With hybrid DFT (HSE06), we obtain for near-interface V_O, SiO₂ on the polar faces of GaN (interface 2 between GaN (N face, (0001̄)) and amorphous SiO₂, 5.9 Å into the SiO₂, 2 Si nearest neighbours) (remark: one site in one model; includes a wider rearrangement of the stack; not converged with the cell's size; this method missed its lab check) a thermodynamic charge transition level ε(+2/0) referenced to the GaN valence band maximum of 2.23 eV, a thermodynamic transition level (+2/0), energy below the conduction band edge of GaN of 0.98 eV, a (+2/0) charge transition level above the a-SiO₂ VBM of 3.26 eV and an Ec − E(+2/0), amorphous SiO₂ of 4.22 eV. With HISS, we obtain for an N vacancy near the interface of Al2O3 on GaN(0001) (3.5 Å into the GaN from interface 2, the N face, (000-1), of GaN against Al2O3, at a site bonded to 4 Ga) (remark: one site in one model; a metastable level in HSE06; not converged with the cell's size; the same calculation in HSE06 missed its lab check) a thermodynamic charge transition level ε(+3/+2) referenced to the GaN valence band maximum of 1.17 eV.